r2SCAN+rVV10 predicts that I on Se's site in wurtzite CdSe (P63mc) has an iodine Bader net charge at a total defect charge of +1 of -0.45 e.